First-principles data

- Σ3(55-1)/(117)[1-10] asymmetric tilt GB in diamond cubic Si: DFT (r2SCAN) (remark: may depend on the cell's size) nearest-neighbor Si-Si distance 2.31 Å